We ran transition-state theory on optB88-vdW//r2SCAN+rVV10 on MoCl5 adsorbed on a full inhibitor layer of pivalic acid (bound by tBuCOOH + OH* → C5H9O2* + H2O; 3.6 per nm²), less one molecule per cell, on amorphous Al2O3 with 7.2×10¹⁴ OH/cm² (1.11 nm² surface unit cell, gas-phase pressure of 10 Pa) (remark: not checked against measurements; one patch of a glass that a learned potential made; the slab has a lower form; with estimated vibrations) and found that its log10(equilibrium coverage) of the molecularly adsorbed species at 400 °C, as a fraction of sites and with reactions neglected is -5.9. We ran transition-state theory on HSE06-D3(BJ)//r2SCAN+rVV10 on Mo(CO)6 adsorbed on a full inhibitor layer of butanoic acid (bound by nPrCOOH + NH2* → C4H7O2* + NH3; 4.3 per nm²), less one molecule per cell, on a-Si3N4 surface bearing 4.3 NH2 groups and 4.3 NH groups per nm² (1.16 nm² surface unit cell, gas-phase pressure of 10 Pa) (remark: not checked against measurements; one patch of a glass that a learned potential made; the slab has a lower form; with estimated vibrations) and found that its log10(equilibrium coverage) of the molecularly adsorbed species at 250 °C, as a fraction of sites and with reactions neglected is -7.0. We ran transition-state theory on rev-vdW-DF2//r2SCAN+rVV10 on MoO2Cl2 adsorbed on a full inhibitor layer of pyridine (bound by pyridine → C5H4N* + ½ H2; 4.7 per nm²), less one molecule per cell, on clean Cu(111) surface (1.48 nm² surface unit cell, gas-phase pressure of 10 Pa) (remark: not checked against measurements; the inhibitors move aside, over an unknown barrier; with estimated vibrations) and found that its log10(equilibrium coverage) of the molecularly adsorbed species at 400 °C, as a fraction of sites and with reactions neglected is -5.6. We ran transition-state theory on r2SCAN+rVV10 on tricarbonyl(trimethylenemethane)ruthenium adsorbed on a full inhibitor layer of trimethoxy(propyl)silane (bound by Si(nPr)(OMe)3 + H* → SiC5H13O2* + CH4O; 2.5 per nm²) on amorphous HfO2 with 6.7×10¹⁴ OH/cm² (1.19 nm² surface unit cell, gas-phase pressure of 10 Pa) (remark: not checked against measurements; one patch of a glass that a learned potential made; with estimated vibrations) and found that its log10(equilibrium coverage) of the molecularly adsorbed species at 250 °C, as a fraction of sites and with reactions neglected is -9.3. When MoCl5 adsorbed on a full inhibitor layer of trichloro(propyl)silane (bound by Si(nPr)Cl3 → SiC3H7Cl2* + Cl*; 1.7 per nm²) on TiN(100) (clean surface) (1.78 nm² surface unit cell, gas-phase pressure of 10 Pa) is calculated with transition-state theory on r2SCAN+rVV10 (remark: not checked against measurements; with estimated vibrations), the log10(equilibrium coverage) of the molecularly adsorbed species at 400 °C, as a fraction of sites and with reactions neglected is 0.0. When methoxo(methyl)bis(methylcyclopentadienyl)hafnium adsorbed on a full inhibitor layer of aniline (bound by aniline → C6H6N* + ½ H2; 1.9 per nm²) on clean Ru(0001) surface (1.57 nm² surface unit cell, gas-phase pressure of 10 Pa) is calculated with transition-state theory on optB88-vdW//r2SCAN+rVV10 (remark: not checked against measurements; with estimated vibrations), the log10(equilibrium coverage) of the molecularly adsorbed species at 250 °C, as a fraction of sites and with reactions neglected is -4.2. We ran transition-state theory on ωB97M-V//r2SCAN+rVV10 on tricarbonyl(1,3-cyclohexadiene)ruthenium adsorbed on a full inhibitor layer of (dimethylamino)trimethylsilane (bound by SiMe3(NMe2) + H* → SiC3H9* + C2H7N; 0.7 per nm²) on SiOCH model surface of methylated a-SiO2 (2.8 Si-CH3/nm², 1.4 OH/nm²) (1.45 nm² surface unit cell, gas-phase pressure of 10 Pa) (remark: not checked against measurements; one patch of a glass that a learned potential made; the slab may have a lower form; with estimated vibrations) and found that its log10(equilibrium coverage) of the molecularly adsorbed species at 250 °C, as a fraction of sites and with reactions neglected is -8.2. We ran transition-state theory on rev-vdW-DF2//r2SCAN+rVV10 on bis(cyclopentadienyl)dihydridomolybdenum adsorbed on amorphous WO3 with 4.1 OH per nm² (a model of tungsten's native oxide) (1.46 nm² cell, gas at 10 Pa) (remark: not checked against measurements; one patch of a glass that a learned potential made) and found that its log10(equilibrium coverage) of the molecularly adsorbed species at 250 °C, as a fraction of sites and with reactions neglected is -3.0.